Simulation summary

Crystal	Space group	System	Method	Remark	Result
rhombohedral Na$_{3}$MoO$_{3}$F$_{3}$	#146	neutral sodium vacancy defect (site 3 of 3), 30-atom host supercell	PBEsol	-	total magnetization of the cell 1 μ_B; maximum atom-resolved spin moment 0.215 μ_B
NaBaIrH6	F-43m	Ru substituting for Ir, 1 in 4	vdW-DF-C09	-	total magnetization of the cell 1 μ_B; maximum atom-resolved spin moment 0.776 μ_B
Ga2PAs	Pmc21	neutral P vacancy (site 1 of 2), 32-atom cell	r²SCAN	doubtful	total magnetization of the cell 0.333 μ_B; maximum atom-resolved spin moment 0.041 μ_B
CrPd9Ag2	P4/mmm	Cd substituting for Pd (site 1 of 4), 1 in 18	PBEsol	not the ground state; doubtful	total magnetization of the cell 5.919 μ_B
Rb3KAg2Sb2	Pm	Ge substituting for Sb (site 2 of 2), 1 in 8	r²SCAN	-	total magnetization of the cell 1 μ_B; maximum atom-resolved spin moment 0.255 μ_B
monoclinic Ni$_{2}$V$_{2}$O$_{7}$	#12	sulfur incorporated on the oxygen sublattice (2-fold site), sublattice concentration 1/21	r²SCAN	-	total magnetization of the cell 12 μ_B; maximum atom-resolved spin moment 1.679 μ_B
La3YO6	R-3	P substituting for O (site 1 of 2), 1 in 24	MS0	-	total magnetization of the cell 1 μ_B; maximum atom-resolved spin moment 0.325 μ_B
BaGa2B2O7	Cmcm	neutral B vacancy, 24-atom cell	PBEsol	-	total magnetization of the cell 1 μ_B; maximum atom-resolved spin moment 0.844 μ_B
cubic CaGd$_{2}$O$_{4}$	#227	phosphorus incorporated on the oxygen sublattice, sublattice concentration 1/16	HLE17	-	total magnetization of the cell 57 μ_B; maximum atom-resolved spin moment 6.641 μ_B
CaSnO3	Pnma	Bi substituting for Sn, 1 in 8	mTASK	-	total magnetization of the cell 1 μ_B; maximum atom-resolved spin moment 0.207 μ_B
spinel Mg$_{2}$SiO$_{4}$	-	arsenic incorporated on the silicon sublattice, sublattice concentration 1/8	r2SCAN+rVV10	-	total magnetization of the cell 1 μ_B; maximum atom-resolved spin moment 0.177 μ_B
tetragonal MgCr$_{2}$O$_{4}$	#141	platinum incorporated on the chromium sublattice, sublattice concentration 1/8	PBEsol	doubtful: the moment doesn't fit the electron count, so bands are partly filled on this k-mesh	total magnetization of the cell 2.158 μ_B; maximum atom-resolved spin moment 2.709 μ_B
cubic BaZrO$_{3}$	#221	zinc incorporated on the zirconium sublattice, sublattice concentration 1/8	vdW-DF-cx	doubtful: the moment doesn't fit the electron count, so bands are partly filled on this k-mesh	total magnetization of the cell 1.366 μ_B; maximum atom-resolved spin moment 0.168 μ_B
tetragonal MgCdZn$_{2}$O$_{4}$	#111	neutral cadmium vacancy defect, 32-atom host supercell	r2SCAN+D3(BJ)	-	total magnetization of the cell 2 μ_B; maximum atom-resolved spin moment 0.328 μ_B
monoclinic Ga$_{3}$AlSiO$_{8}$	#8	phosphorus incorporated on the oxygen sublattice (site 6 of 8), sublattice concentration 1/16	r²SCAN	-	total magnetization of the cell 1 μ_B; maximum atom-resolved spin moment 0.433 μ_B
In5GaP5Sb	Pmm2	neutral In vacancy (site 2 of 5), 24-atom cell	HSE06	doubtful	total magnetization of the cell 0.000 μ_B; maximum atom-resolved spin moment 0.000 μ_B